{"formula": "orthorhombic Ti₃B₃N", "sg": "Cmcm", "xc": "r²SCAN", "plasma frequency [eV]": 2.95, "square root of the mean-square Fermi velocity [×10⁵ m/s]": 3.32, "ρ·λ [×10⁻¹⁶ Ω m²]": 21.0, "minimum unscreened plasma frequency [eV]": 2.33, "largest principal value of ωp [eV]": 3.29, "figure of merit ρλ along the optimal transport axis [×10⁻¹⁶ Ω m²]": 17.4}
{"formula": "orthorhombic Pd₃Au₂Ge", "sg": "Cmmm", "xc": "r²SCAN", "plasma frequency [eV]": 5.12, "square root of the mean-square Fermi velocity [×10⁵ m/s]": 6.55, "ρ·λ [×10⁻¹⁶ Ω m²]": 13.3, "minimum unscreened plasma frequency [eV]": 4.58, "largest principal value of ωp [eV]": 5.76, "figure of merit ρλ along the optimal transport axis [×10⁻¹⁶ Ω m²]": 11.5}
{"formula": "tetragonal Ca₂Ga₂Al₅", "sg": "P4/mmm", "xc": "r²SCAN", "plasma frequency [eV]": 5.25, "square root of the mean-square Fermi velocity [×10⁵ m/s]": 8.29, "ρ·λ [×10⁻¹⁶ Ω m²]": 15.5, "minimum unscreened plasma frequency [eV]": 3.90, "largest principal value of ωp [eV]": 5.80, "figure of merit ρλ along the optimal transport axis [×10⁻¹⁶ Ω m²]": 13.0}
{"formula": "BaAuSn2As", "sg": "Cmcm", "xc": "r²SCAN+rVV10", "plasma frequency [eV]": 3.04, "square root of the mean-square Fermi velocity [×10⁵ m/s]": 5.85, "ρ·λ [×10⁻¹⁶ Ω m²]": 34.6, "minimum unscreened plasma frequency [eV]": 2.98, "largest principal value of ωp [eV]": 3.14, "figure of merit ρλ along the optimal transport axis [×10⁻¹⁶ Ω m²]": 31.6}
{"formula": "tetragonal La₂YRh₄Sb₃", "sg": "P4̄m2", "xc": "r²SCAN", "plasma frequency [eV]": 2.65, "square root of the mean-square Fermi velocity [×10⁵ m/s]": 3.07, "ρ·λ [×10⁻¹⁶ Ω m²]": 24.9, "minimum unscreened plasma frequency [eV]": 2.55, "largest principal value of ωp [eV]": 2.70, "figure of merit ρλ along the optimal transport axis [×10⁻¹⁶ Ω m²]": 22.1}
{"formula": "orthorhombic CrNi₅Rh₆", "sg": "Cmmm", "xc": "r²SCAN", "plasma frequency [eV]": 5.39, "square root of the mean-square Fermi velocity [×10⁵ m/s]": 3.84, "ρ·λ [×10⁻¹⁶ Ω m²]": 7.34, "minimum unscreened plasma frequency [eV]": 5.11, "largest principal value of ωp [eV]": 5.61, "figure of merit ρλ along the optimal transport axis [×10⁻¹⁶ Ω m²]": 6.89}
{"formula": "tetragonal Ti₄CrIr₃", "sg": "P4/mmm", "xc": "r²SCAN", "plasma frequency [eV]": 3.95, "square root of the mean-square Fermi velocity [×10⁵ m/s]": 3.34, "ρ·λ [×10⁻¹⁶ Ω m²]": 11.2, "minimum unscreened plasma frequency [eV]": 2.29, "largest principal value of ωp [eV]": 4.56, "figure of merit ρλ along the optimal transport axis [×10⁻¹⁶ Ω m²]": 8.53}
{"formula": "monoclinic Rh₂AuAl₈", "sg": "C2/m", "xc": "r²SCAN", "plasma frequency [eV]": 4.21, "square root of the mean-square Fermi velocity [×10⁵ m/s]": 7.58, "ρ·λ [×10⁻¹⁶ Ω m²]": 22.2, "minimum unscreened plasma frequency [eV]": 3.22, "largest principal value of ωp [eV]": 4.91, "figure of merit ρλ along the optimal transport axis [×10⁻¹⁶ Ω m²]": 17.0}
{"formula": "hexagonal SrNiAs", "sg": "P6̄m2", "xc": "r²SCAN", "plasma frequency [eV]": 4.29, "square root of the mean-square Fermi velocity [×10⁵ m/s]": 5.01, "ρ·λ [×10⁻¹⁶ Ω m²]": 14.8, "minimum unscreened plasma frequency [eV]": 1.37, "largest principal value of ωp [eV]": 5.17, "figure of merit ρλ along the optimal transport axis [×10⁻¹⁶ Ω m²]": 10.7}
{"formula": "cubic TiTaW₂", "sg": "F4̄3m", "xc": "r²SCAN", "plasma frequency [eV]": 7.57, "square root of the mean-square Fermi velocity [×10⁵ m/s]": 5.78, "ρ·λ [×10⁻¹⁶ Ω m²]": 5.18}
{"formula": "tetragonal CoRu₂Al₃", "sg": "P4/mmm", "xc": "r²SCAN", "plasma frequency [eV]": 5.24, "square root of the mean-square Fermi velocity [×10⁵ m/s]": 4.54, "ρ·λ [×10⁻¹⁶ Ω m²]": 9.40, "minimum unscreened plasma frequency [eV]": 4.24, "largest principal value of ωp [eV]": 5.68, "figure of merit ρλ along the optimal transport axis [×10⁻¹⁶ Ω m²]": 8.17}
{"formula": "Mg2Au3Zn5", "sg": "Cmc21", "xc": "r²SCAN", "plasma frequency [eV]": 5.53, "square root of the mean-square Fermi velocity [×10⁵ m/s]": 9.18, "ρ·λ [×10⁻¹⁶ Ω m²]": 15.5, "minimum unscreened plasma frequency [eV]": 4.38, "largest principal value of ωp [eV]": 6.46, "figure of merit ρλ along the optimal transport axis [×10⁻¹⁶ Ω m²]": 11.6}